Task: estimate the r²SCAN+SOC result for p-type carriers in HoMgIn (space group P$\bar{6}$2m, hexagonal) (remark: The undoped crystal's own electrons and holes change the coefficient by 10 μV/K or more up to 10²⁰ per cm³ at 300 K, up to 10²¹ at 600 K and up to 10²¹ at 900 K, and the second set's often at heavier doping and lower temperature too. Those values, of which some even have their sign reversed, hang on the overlap, and on giving electrons and holes the same relaxation time. r2SCAN can close a real gap. In the DFT code and without spin-orbit coupling, HSE06 gives these bands no gap).
Answer: maximum power factor divided by relaxation time at 300 K 2.1 ×10¹⁰ W/(m K² s), maximum power factor divided by relaxation time at 600 K 4.6 ×10¹⁰ W/(m K² s) and maximum power factor divided by relaxation time at 900 K 5.6 ×10¹⁰ W/(m K² s)

Task: estimate the r²SCAN+SOC result for electrons in CuCd2GaS4 (space group Cm) (remark: The undoped crystal's own electrons and holes change the coefficient by 10 μV/K or more up to 10¹⁸ per cm³ at 600 K and up to 10¹⁹ at 900 K, and the second set's often at heavier doping and lower temperature too. Those values hang on the gap, and on giving electrons and holes the same relaxation time. r2SCAN usually makes a gap too narrow. HSE06 gives these bands a gap of 1.13 eV).
Answer: highest power factor normalised by the relaxation time at 900 K with a Seebeck coefficient of magnitude no less than 100 microvolts per K 8.5 ×10¹⁰ W/(m K² s)